## Cr2MnAs3 [No. 164]
SCAN results
magnetic moment: 1.47 μ_B/atom

## MgBeO2 [No. 156]
SevenNet-0 (machine-learned potential) results
remark: without LO-TO splitting
maximum zone-center phonon frequency (no LO-TO splitting): 827 cm^-1

## NiAl7 [No. 187], +1.5% (0001) biaxial strain
SCAN results
density of states within about 0.2 eV of the Fermi energy: 0.379 states/eV per atom

## InBiS2 [P3m1], at 4.5 GPa
rev-vdW-DF2 results
ρ: 5.838 g/cm³
mean NN distance: 2.726 Å
minimum distance from S to its nearest neighbors: 2.726 Å
d_max from S to its first coordination shell: 2.726 Å
volume strain εV: -24.98 %

## RhCo [No. 187], +1.5% (11-20) biaxial strain
r2SCAN meta-GGA results
magnetic moment: 1.38 μ_B/atom

## ordered AlTa0.5Nb0.5N2O [No. 1]
DFT-LDA results
hole effective mass (harmonic mean over directions): 2.101 m_0

## CoAuSn8 [No. 21]
vdW-DF-cx results
density of states within about 0.2 eV of the Fermi energy: 0.450 states/eV per atom

## MnFe7 [No. 65], ε_biax = +1% in the (010) plane, all other strains zero
WC results
density of states within about 0.2 eV of the Fermi energy: 0.958 states/eV per atom
spin polarization near EF: 45.34 %
maximum spin magnetic moment on a single atom: 2.235 Bohr magnetons

## SnSSe [No. 156], uniaxial [1-100] strain of +2.4%, laterally clamped
PET-MAD-S 1.6+D3(BJ) (machine-learned potential) results
strain energy per atom: 5.067 meV/atom
uniaxial stress (+ tensile, − compressive): 2.647 GPa

## TlGaSeTe [No. 187]
PBE+D3(BJ) results
volume: 30.2 Å3/atom

## CdMnO2 [No. 166], external pressure of 15 GPa
DFT (PBE) results
average Fermi velocity: 2.459 10⁵ m/s
maximum spin magnetic moment on a single atom: 4.275 Bohr magnetons

## ordered Ga0.75Al0.25N [No. 6], -2.25% (001) biaxial strain
GFN1-xTB (tight binding) results
strain energy per atom: 8.295 meV/atom
average in-plane stress (tensile positive): -4.737 GPa